[PBEsol] rhombohedral MgPb₃S₄ [R3̄m] (remark: without LO-TO splitting): highest phonon wavenumber at q = 0 (without LO–TO splitting) = 277 cm^-1